Calculated properties

| compound | symmetry | system | functional | result |
|---|---|---|---|---|
| Au2ClI | P4mm | - | MACE-MPA-0+D3(BJ) (machine-learned potential) | formation enthalpy -0.08 eV atom⁻¹ |
| Ag3Cu3Sn2 | Pm | - | PBE+D3(BJ) | density of states within about 0.2 eV of the Fermi energy 0.258 states/eV per atom |
| ordered Hf0.25Ti0.75Si | Pm | -1% biaxial strain in the (001) plane | MACE-MPA-0 (machine-learned potential) | ΔE vs. the undeformed cell 2.428 meV/atom; ⟨σ_∥⟩ (tension positive) -2.530 GPa |
| ordered AlP0.5Sb0.5 | R3m | -1.5% biaxial strain in the (10-10) plane | DFT (LDA) | theoretical bandgap 0.28 eV |
| Br3CsGe | Pm-3m | on the lattice of CsSnBr3 | DFT-r2SCAN | conduction-band effective mass 0.20 m_0 |
| Ge3SrZn6Zr | P-6 | - | BLYP | formation enthalpy -0.28 eV atom⁻¹ |
| CHfSiSn | P3m1 | on the lattice of GeSiCSn | DFT-PBEsol | average nearest-neighbor distance 2.234 Å; average Hf-site bond length (first coordination sphere) 2.413 Å |
| monoclinic GaInO3 | - | -1.6% biaxial strain in the (001) plane | PET-OMAD-S (machine-learned potential) | ΔE vs. the undeformed cell 5.517 meV/atom; ⟨σ_∥⟩ (tension positive) -4.435 GPa |
| zinc blende AlP | F-43m | +0.75% shear strain between [110] and [001] | DFT-PBEsol | average nearest-neighbor distance 2.368 Å; smallest first-neighbour distance of phosphorus 2.368 Å; longest P–neighbour distance in the first coordination sphere 2.375 Å |
| ordered W0.5Mo0.5O3 | P4/nmm | -1% biaxial strain in the (001) plane | DFT-PBE | theoretical E_g (direct) 0.175 eV |
| ordered AlAs0.5Sb0.5 | P3m1 | - | PBE+D3(BJ) | lowest zone-center optical phonon frequency (negative if imaginary) 52.26 cm^-1 |
| NiPd | R-3m | - | DFT-r2SCAN | density of states within about 0.2 eV of the Fermi energy 0.580 states/eV per atom; average Fermi velocity 4.935 10⁵ m/s; spin polarisation near the Fermi level -49.62 %; highest spin magnetic moment among all atomic sites 1.019 μB |
| BN2Sc | Pmma | - | rVV10 | formation enthalpy -0.90 eV atom⁻¹ |
| BaO6SrZr2 | Pmm2 | - | DFT (LDA) | conduction-band effective mass 0.56 m_0 |
| Hf3N2 | R3m | +1.6% biaxial strain in the (10-10) plane, other dimensions held | DFT-PBE | density of states within about 0.2 eV of the Fermi energy 0.595 states/eV per atom; ΔE vs. the undeformed cell 10.46 meV/atom; ⟨σ_∥⟩ (tension positive) 7.393 GPa |
| Zn5S4Se | I-4m2 | - | DFT-r2SCAN | hole eff. mass (directional harmonic avg.) 0.419 m_0 |